* Sc substituting for Cu at the Σ5 (310)[001] symmetric tilt grain boundary in fcc Cu, one Sc atom per 0.20 nm² of boundary, pulled along its normal at 0 K with the lateral lattice held, 40-site bicrystal 3.6 Å across at its narrowest with boundaries 12 Å apart: r2SCAN meta-GGA (remark: not checked against measurements; too small to tell from the scatter between runs) ideal tensile strength change Δσ_max/σ_max(clean GB) 6.8 %
* substitutional Bi at the Σ9 (221)[1-10] symmetric tilt grain boundary of fcc Al, one Bi atom per 0.48 nm² of boundary, pulled along its normal at 0 K with the lateral lattice held, 80-site bicrystal 5.6 Å across at its narrowest with boundaries 14 Å apart: RPBE (remark: not checked against measurements; the boundary with Bi gave way in part first, so it may depend much on the loading steps; the clean boundary rearranged before its highest stress; too small to tell from the scatter between runs) ideal tensile strength change Δσ_max/σ_max(clean GB) -7.0 %